Calculated properties

[HSE06 on r2SCAN geometries] InGaZnO4 (amorphous, low density, 5.53 g/cm³), Ga atom (bonded to 4 O; to 5 O without the defect; 2.44 Å from the defect) at an O vacancy with one H 4.3 Å away (charge +1; as H on metal; the missing O was bonded to 3 Ga and 1 Zn; the metals nearest to the vacant site are Ga at 2.1 Å, Zn at 2.2 Å, Ga at 2.4 Å, Ga at 2.5 Å and Ga at 3.1 Å) (remark: such values missed their lab check; a learned potential made the glass; the structure isn't a minimum in HSE06): gallium-71 quadrupolar coupling C_Q = -16.7 MHz
[HSE06 on r2SCAN geometries] amorphous In-Ga-O with In:Ga = 1:2, Ga atom (bonded to 4 O; to 5 O without the defect; 3.63 Å from the defect) at interstitial H (charge +1; as a hydroxyl; nearest metals Ga at 2.2 Å, Ga at 2.4 Å, Ga at 2.5 Å, In at 2.9 Å and Ga at 3.3 Å) (remark: such values missed their lab check; a learned potential made the glass): gallium-71 quadrupolar coupling C_Q = 25.8 MHz
[DFT (r2SCAN)] amorphous Ga-Zn-O with Ga:Zn = 1:1, Ga atom (bonded to 4 O; 3.36 Å from the defect) at an O vacancy (charge +2; the missing O was bonded to 4 Zn; nearest metals Zn at 2.3 Å, Zn at 2.5 Å, Zn at 2.7 Å, Zn at 2.7 Å and Ga at 3.3 Å) (remark: such values missed their lab check; a learned potential made the glass): gallium-71 quadrupolar coupling C_Q = -8.6 MHz, quadrupolar asymmetry = 0.74
[DFT (r2SCAN)] amorphous In-Ga-O with In:Ga = 1:5, Ga atom (bonded to 4 O; 3.16 Å from the defect) at interstitial H (charge -1; as a hydroxyl; nearest metals In at 2.5 Å, Ga at 2.6 Å, Ga at 2.6 Å, In at 3.0 Å and Ga at 3.2 Å) (remark: such values missed their lab check; a learned potential made the glass; metals trap two of the electrons, and in HSE06 such forms are almost never as stable as charge +1): gallium-71 quadrupolar coupling C_Q = 24.8 MHz, quadrupolar asymmetry = 0.78
[HSE06 on r2SCAN geometries] amorphous Ga-Zn-O with Ga:Zn = 5:1, Ga atom (bonded to 4 O; 2.54 Å from the defect) at two interstitial H from a split H2 (charge 0; as one H on metal and a hydroxyl; the metals nearest to either H are Ga at 1.6 Å, Ga at 2.4 Å, Ga at 2.5 Å, Zn at 2.8 Å and Ga at 3.0 Å) (remark: such values missed their lab check; a learned potential made the glass): gallium-71 quadrupolar coupling C_Q = 20.3 MHz
[LAK on r2SCAN geometries] amorphous indium gallium zinc oxide with an atomic ratio of In:Ga:Zn = 5:1:6, Ga atom (bonded to 4 O; 3.83 Å from the defect) at an O vacancy holding one H (charge +1; as H on metal; the missing O was bonded to 2 In and 2 Zn; nearest metals Zn at 2.0 Å, In at 2.1 Å, In at 2.1 Å, Ga at 3.7 Å and Ga at 3.7 Å) (remark: such values missed their lab check; a learned potential made the glass; includes a lasting rearrangement of the glass): gallium-71 quadrupolar coupling C_Q = 12.0 MHz
[DFT (r2SCAN)] amorphous Ga-Zn-O with Ga:Zn = 2:1, Ga atom (bonded to 4 O; 2.47 Å from the defect) at interstitial H (charge -1; as a hydroxyl; nearest metals Ga at 2.5 Å, Zn at 2.5 Å, Zn at 2.5 Å, Ga at 3.0 Å and Ga at 3.0 Å) (remark: such values missed their lab check; a learned potential made the glass; metals trap two of the electrons; includes a lasting rearrangement of the glass; the sign means little, as η is near 1): gallium-71 quadrupolar coupling C_Q = 12.7 MHz, quadrupolar asymmetry = 0.97
[HSE06 on r2SCAN geometries] amorphous Ga2O3, Ga atom (bonded to 4 O; 3.97 Å from the defect) at interstitial H (charge -1; as a hydroxyl; nearest metals Ga at 2.4 Å, Ga at 2.6 Å, Ga at 3.0 Å, Ga at 3.4 Å and Ga at 3.4 Å) (remark: such values missed their lab check; a learned potential made the glass; metals trap two of the electrons; includes a lasting rearrangement of the glass): gallium-71 quadrupolar coupling C_Q = -10.0 MHz
[DFT (r2SCAN)] amorphous In-Ga-Zn oxide (In:Ga:Zn = 3:2:1), Ga atom (bonded to 4 O; 3.96 Å from the defect) at an O vacancy holding one H (charge +1; as H on metal; the missing O was bonded to 1 In, 1 Ga and 2 Zn; nearest metals In at 2.0 Å, Zn at 2.1 Å, Zn at 2.3 Å, Ga at 2.5 Å and In at 3.6 Å) (remark: such values missed their lab check; a learned potential made the glass; includes a lasting rearrangement of the glass): gallium-71 quadrupolar coupling C_Q = -15.3 MHz, quadrupolar asymmetry = 0.76
[DFT (r2SCAN)] amorphous In-Ga-Zn oxide (In:Ga:Zn = 1:4:1), Ga atom (bonded to 4 O; 3.76 Å from the defect) at an O vacancy holding one H (charge +1; as H on metal; the missing O was bonded to 2 Ga and 1 Zn; nearest metals Ga at 1.7 Å, Ga at 2.2 Å, Zn at 2.7 Å, Ga at 2.9 Å and Ga at 3.5 Å) (remark: such values missed their lab check; a learned potential made the glass; the sign means little, as η is near 1): gallium-71 quadrupolar coupling C_Q = 19.2 MHz, quadrupolar asymmetry = 0.93
[LAK on r2SCAN geometries] amorphous indium gallium zinc oxide with an atomic ratio of In:Ga:Zn = 2:3:1, Ga atom (bonded to 4 O; 3.53 Å from the defect) at an O vacancy (charge 0; the missing O was bonded to 3 In and 1 Ga; nearest metals In at 1.7 Å, In at 2.3 Å, Ga at 2.5 Å, Ga at 2.8 Å and In at 2.8 Å) (remark: such values missed their lab check; a learned potential made the glass): gallium-71 quadrupolar coupling C_Q = 16.3 MHz
[HSE06 on r2SCAN geometries] amorphous indium gallium zinc oxide with an atomic ratio of In:Ga:Zn = 1:2:1, Ga atom (bonded to 5 O; 3.14 Å from the defect) at interstitial H (charge -1; as H on metal; nearest metals Ga at 1.5 Å, Zn at 2.3 Å, Ga at 3.1 Å, Ga at 3.2 Å and Ga at 3.2 Å) (remark: such values missed their lab check; a learned potential made the glass; usually not the lowest form at this charge): gallium-71 quadrupolar coupling C_Q = 11.5 MHz
[LAK on r2SCAN geometries] amorphous In-Ga-O with In:Ga = 2:1, Ga atom (bonded to 4 O at 1.80 to 1.92 Å), defect-free, quenched sample 7 (remark: such values missed their lab check; a learned potential made the glass): gallium-71 quadrupolar coupling C_Q = -14.2 MHz